Calculated properties

[PBEsol] La4SnPbGe4 [No. 83]: density of states within about 0.4 eV of the Fermi level = 0.453 states/eV per atom, energy of mixing from La2SnGe2 and La2PbGe2 in the P4/mbm structure = 1.401 meV/atom
[r2SCAN] RuPt14Pd [No. 123], neutral palladium antisite on the platinum site (PdPt) (site 5 of 5), supercell size: 32 atoms: density of states within about 0.4 eV of the Fermi level = 1.422 states/eV per atom
[HSE06] La2YSc [No. 8], neutral missing scandium atom (VSc), supercell size: 36 atoms: density of states within about 0.4 eV of the Fermi level = 1.137 states/eV per atom
[GFN1-xTB (tight binding)] Ge9C [No. 8], neutral hydrogen interstitial (H(i)), supercell size: 30 atoms: density of states within about 0.4 eV of the Fermi level = 0.154 states/eV per atom
[PBEsol] Co4Ni3Pt2Cu [No. 8]: density of states within about 0.4 eV of the Fermi level = 1.117 states/eV per atom, spin polarisation near the Fermi level = -61.31 %, largest spin moment on one atom = 1.832 μB, energy of mixing from Co4Ni5Cu and Co4Pt5Cu in the Cm structure = -21.03 meV/atom
[HISS] LaAl3Ge2 [No. 194]: density of states within about 0.4 eV of the Fermi level = 0.307 states/eV per atom
[r2SCAN] Sc4VRu5 [No. 123], neutral missing ruthenium atom (Va(Ru)) (site 1 of 3), supercell size: 40 atoms: density of states within about 0.4 eV of the Fermi level = 0.580 states/eV per atom
[r2SCAN+SOC] gamma-TiAl [P4/mmm], Hf substituting for Ti, 1 in 16: density of states within about 0.4 eV of the Fermi level = 0.813 states/eV per atom
[optB86b-vdW] FeSn2 [I4/mcm], Nb substituting for Fe, 25% Nb (remark: not the ground state): density of states within about 0.4 eV of the Fermi level = 0.688 states/eV per atom, spin polarisation near the Fermi level = -22.57 %, net spin moment of the cell = 3.925 μB, largest spin moment on one atom = 1.954 μB
[HSE06] Sr2RuCo3Ge4 [No. 21], lead incorporated on the germanium sublattice (PbGe) (next to 4 Co), 1/12 substitution: density of states within about 0.4 eV of the Fermi level = 0.282 states/eV per atom
[optPBE-vdW] Mn5B3 [Fmmm]: density of states within about 0.4 eV of the Fermi level = 0.857 states/eV per atom, spin polarisation near the Fermi level = 30.18 %, largest spin moment on one atom = 1.377 μB
[HSE06] Y6CuBi2 [No. 157], indium incorporated on the bismuth sublattice (InBi), 1/6 substitution: density of states within about 0.4 eV of the Fermi level = 0.593 states/eV per atom, spin polarisation near the Fermi level = 12.73 %, net spin moment of the cell = 14.91 μB, largest spin moment on one atom = 0.518 μB